Simulation summary

formula	symmetry	method	result
Cr(NH$_{3}$)$_{4}$(OH)Cl$_{2}$·2H$_{2}$O	P$\bar{1}$	r²SCAN+U+rVV10	hole mass (at 3° from b) 10 m_e
FeMoNb$_{4}$	P4/mmm	r2SCAN meta-GGA	shear modulus 63.5 GPa; Young's modulus 171 GPa; Poisson ratio 0.35; density 8.77 g/cm³; hydrostatic bulk modulus 189 GPa; universal anisotropy index 0.28
Sr3CaS4	P4/mmm	HSE06 hybrid DFT	calculated band gap 3.41 eV
F$_{6}$RuY	R$\bar{3}$	r²SCAN shifted to the HSE06 gap	refractive index at long wavelengths 1.54; electronic permittivity 2.37; refractive index at 589 nm 1.56; birefringence at long wavelengths 0.008; birefringence at 589 nm 0.013; Abbe number 25
Ba$_{3}$O$_{9}$Rh$_{2}$Zr	P6$_{3}$/mmc	r2SCAN meta-GGA	site moments (Rh) 0.55 μB
LaNRuSi	P4/nmm	r2SCAN meta-GGA	interband ε2 (0.5 eV) 27; interband ε2 (0.75 eV) 46; interband ε2 (1 eV) 20; interband ε2 (1.25 eV) 11; interband ε2 (1.5 eV) 6.8; interband ε2 (2 eV) 8.7
Ag$_{2}$EuF$_{8}$Na	I422	r2SCAN meta-GGA	electron density of states mass 17 m_e; effective density of conduction states at 300 K 1.7e+21 per cm³; distance to the next conduction band of its spin 3.94 eV; distance to the conduction bottom of the other spin 0.27 eV; hole mass 11 m_e; hole density of states mass 11 m_e
C14H14N2	P-1	r²SCAN+rVV10	energy above hull 193 meV/atom; cohesive energy 5.00 eV/atom; density 1.28 g/cm³
C$_{6}$H$_{4}$O$_{2}$NI	P2$_{1}$	r²SCAN+rVV10	energy above hull 500 meV/atom; cohesive energy 4.84 eV/atom; density 2.40 g/cm³; formation energy with spin-orbit coupling -0.009 eV/atom
AsCl$_{2}$Rh	P3m1	HSE06 hybrid DFT	calculated band gap 2.46 eV
CuGd$_{2}$O$_{14}$S$_{2}$Te$_{2}$	P$\bar{1}$	r²SCAN+U	mean Bader basin volume (Gd) 14.3 Å³; mean Bader basin volume (Cu) 8.9 Å³; mean Bader basin volume (Te) 18.1 Å³; mean Bader basin volume (S) 3.5 Å³; mean Bader basin volume (O) 14.7 Å³
Co$_{3}$GaGd$_{3}$	Cmcm	r2SCAN meta-GGA	energy of formation -0.22 eV per atom